At the r²SCAN level, the 6H-SiC (0001)–ErAu interface shows an interface energy of 1.38 J/m².

According to r2SCAN+rVV10 with HSE06 band edges, F-43m AlSb(110) on Pnma SrTa2O6(001) has a valence offset (film less substrate) of 3.89 eV and a conduction offset (film less substrate) of 0.64 eV.

According to r2SCAN+rVV10, the GaP (100)/cubic ZnS (100) interface, coincidence cell 2 (remark: this method missed its lab check) has a conduction offset (film less substrate) of -0.41 eV.

According to r2SCAN+rVV10, Ga2Se3 (010) deposited on rhombohedral BaTiO3 (11-20) has a work of separation of 1.00 J/m², a shortest distance across of 1.88 Å and an interface dipole of 1.41 eV.

At the r2SCAN+rVV10 with HSE06 band edges level, RbLuSe2 (0001) covered by Bi2Ir2O7 (111) (remark: this method failed a lab check: a barrier's change between two metals on one substrate) shows an electron barrier of 2.66 eV and a hole barrier of 0.00 eV.

According to r2SCAN+rVV10, Co2MnGa (110) deposited on ScGe (010) has a work of separation of 2.54 J/m², a shortest distance across of 2.39 Å and a contact potential of 1.94 eV.

According to r2SCAN with HSE06 band edges, crystalline Ta3NbN4 on amorphous HfO2 (remark: a learned potential made the glass; doubtful) has a hole barrier of 3.074 eV.

At the r2SCAN+rVV10 level, SiC2N4 (100) (distorted by relaxation) deposited on WN (10-10) (remark: this method missed its lab check) shows an electronic permittivity of the film's bulk crystal along the normal of 2.49.

According to r²SCAN, the ZnTe (110)–HfSi interface has an interface energy of 1.00 J/m².

According to r2SCAN+rVV10, BeO (10-10) deposited on TiAl (001) (remark: an idealized interface; this method failed its lab check) has an inverse interface capacitance with relaxed ions of -1.3 m²/F and an added equivalent oxide thickness with relaxed ions of -0.4 Å.

According to r2SCAN+rVV10, the 2D heterostructure BiTeCl/GaSe has a binding energy of 10.25 meV/Å², a spacing of 3.406 Å and an interface dipole of 0.029 eV.

According to r2SCAN+rVV10, Cu3Al (100) deposited on GdAlO3 (110) (remark: this method failed a lab check: work of separation) has a work of separation of 1.31 J/m².

At the r²SCAN level, the diamond (110)–BeCo interface shows an interface energy of 3.66 J/m².

According to r2SCAN+rVV10, tetragonal YSi2 (001) deposited on NaErS2 (10-14) (remark: this method failed a lab check: work of separation) has a work of separation of 0.69 J/m².

According to r2SCAN with HSE06 band edges, LaCu2 on 4H-SiC(0001) (remark: this method failed its lab check) has an electron barrier of 1.34 eV and a hole barrier of 1.79 eV.

At the r²SCAN level, amorphous Dy0.6Al0.4O1.5 on monolayer WS2 (remark: a learned potential made the glass; this method failed its lab check) shows an insulator density of 6.412 g/cm³ and an insulator's optical permittivity of 3.357.